Computed values

At the r²SCAN level, a Ga dangling bond (backed by three N) with Si in place of the Ga near the interface of SiO2 on the polar faces of Al0.25Ga0.75N (0.6 Å into the Al0.25Ga0.75N from interface 1, the metal face, (0001), of Al0.25Ga0.75N against SiO2) (remark: one site in one model; shallow levels aren't counted; its depth differs with its charge) shows a thermodynamically stable charge state for E_F at the Al0.25Ga0.75N valence band maximum of 2 e and a charge state with the lowest formation energy for E_F at the CBM of Al0.25Ga0.75N of 0.00 e.
According to HSE06, V_N near the interfaces of Si3N4 on polar-terminated Al0.25Ga0.75N (Si3N4/Al0.25Ga0.75N interface #2 (N-polar, (000-1)), 4.0 Å on the amorphous Si3N4 side, bonded to 3 Si) (remark: one site in one model; shallow levels aren't counted; the defect moves or rebonds away from this site) has a thermodynamically stable charge state for E_F at the Al0.25Ga0.75N valence band maximum of 3 e and a charge state with the lowest formation energy for E_F at the CBM of Al0.25Ga0.75N of -1 e.
At the HISS level, Al2O3/Al0.25Ga0.75N(0001) interface with a nearby oxygen vacancy (Ga-face (0001) Al0.25Ga0.75N/amorphous Al2O3 interface 1, 0.8 Å on the a-Al2O3 side, bonded to 2 Al + 1 Ga) (remark: one site in one model; shallow levels aren't counted; a nearby site is lower; a lower state of another sort isn't counted; a lower structure may be missing) shows a thermodynamically stable charge state for E_F at the Al0.25Ga0.75N valence band maximum of 2 e and a charge state with the lowest formation energy for E_F at the CBM of Al0.25Ga0.75N of 0.00 e.